Calculated properties

ordered Cd$_{0.5}$Zn$_{0.5}$Te (space group P$\bar{4}$m2, #115), -1% uniaxial strain along [100] by MACE-MPA-0 (machine-learned potential) => E(ε) − E(0) 0.457 meV atom⁻¹, σ$_{uniaxial}$ (tensile > 0) -0.441 GPa
ordered Hf$_{0.25}$Zr$_{0.375}$Ti$_{0.375}$N (space group P2/m, #10), -4.5% biaxial strain in the (001) plane, other dimensions held by SevenNet-l3i5 (machine-learned potential) => E(ε) − E(0) 100.7 meV atom⁻¹, mean biaxial stress (tension positive) -37.29 GPa
SnHfS$_{2}$Se$_{2}$, 2D slab, +1% uniaxial strain in its plane, at right angles to a shortest lattice vector by DFT (r2SCAN) => E(ε) − E(0) 0.664 meV atom⁻¹, uniaxial stress as force per unit width (positive for tension) 0.564 N/m
Si$_{2}$CGe (space group I$\bar{4}$2d, #122), +0.75% biaxial strain in the (100) plane by DFT-PBEsol => E(ε) − E(0) 1.136 meV atom⁻¹, mean biaxial stress (tension positive) 1.812 GPa
wurtzite beryllium selenide, -1.5% biaxial strain in the (0001) plane by DFT (r2SCAN) => E(ε) − E(0) 5.341 meV atom⁻¹, mean biaxial stress (tension positive) -3.165 GPa
GaTe, sheet, +2.4% biaxial strain in its plane by DFT-PBEsol => E(ε) − E(0) 8.710 meV atom⁻¹, avg. in-plane σ$_{2D}$ (tension > 0) 1.631 N/m
KLaTi2O6 (space group Amm2), +1% biaxial strain in the (001) plane by DFT-PBEsol => E(ε) − E(0) 2.724 meV atom⁻¹, mean biaxial stress (tension positive) 3.660 GPa
scandium aluminate (space group C2/m, #12), -3% uniaxial strain along [010] by DFT-PBE => E(ε) − E(0) 9.594 meV atom⁻¹, σ$_{uniaxial}$ (tensile > 0) -9.654 GPa
Mo$_{3}$NbSe$_{8}$ (space group Pmm2, #25), -2.25% biaxial strain in the (001) plane by PBE+D3(BJ) => E(ε) − E(0) 9.282 meV atom⁻¹, mean biaxial stress (tension positive) -3.355 GPa
RuZrN$_{2}$ (space group R$\bar{3}$m, #166), +3.6% shear strain between [0001] and [1-100] by DFT-PBEsol => E(ε) − E(0) 9.125 meV atom⁻¹, τ$_{shear}$ 7.871 GPa
sodium disilicate (space group Ccc2, #37), +0.5% biaxial strain in the (001) plane by DFT (r2SCAN) => E(ε) − E(0) 0.312 meV atom⁻¹, mean biaxial stress (tension positive) 0.825 GPa
CdCaO$_{2}$ (space group P4/mmm, #123), +3.6% biaxial strain in the (001) plane by LAK (remark: doubtful) => E(ε) − E(0) 24.98 meV atom⁻¹, mean biaxial stress (tension positive) 7.212 GPa